Calculated properties

ωB97M(2) with measured sublimation enthalpies and rev-vdW-DF2's formation energy of the solid gives the reaction Ti(C6H6)2(g) + 1/2 [AlI3]2(g) + 3/2 H2(g) → TiAl(s) + 2 C6H6(g) + 3 HI(g) (remark: the same calculation in ωB97M-V missed its lab check) a reaction enthalpy at 298 K of 2.57 eV. ωB97M-V with measured sublimation enthalpies and rev-vdW-DF2's formation energy of the solid predicts that the reaction 3 Pt(CH2CHCH2)2(g) + SiH2Cl2(g) → Pt3Si(s) + 3 CH3CHCH2(g) + 3/2 C2H4(g) + 3 C2H2(g) + 2 HCl(g) (remark: this method missed its lab check) has a reaction enthalpy at 298 K of 0.18 eV.